First-principles data

When an O vacancy plus H close to the interface between amorphous HfO₂ and a MoS₂ monolayer (1.1 Å from interface 1 on the amorphous HfO₂ side) is calculated with HSE06+D3(BJ) (remark: one site in one model; its depth differs with its charge; this method missed its lab check), the Fermi contact coupling of 95Mo at the atom carrying the most spin, charge state -1 is 27.5 MHz.